DFT results

When the 11 O atoms (those within 4 Å of the defect) at an O vacancy (charge +2; the missing O was bonded to 3 In and 1 Ga; nearest metals Ga at 2.2 Å, In at 2.2 Å, In at 2.3 Å, In at 2.6 Å and Ga at 3.4 Å) in amorphous InGaZnO4 is calculated with r2SCAN (remark: not checked against measurements; a learned potential made the glass; without the cell's charged background, about 0.2 eV higher per unit of positive charge), the average initial-state O 1s core-level binding energy shift relative to the same atoms in the defect-free structure is 0.25 eV.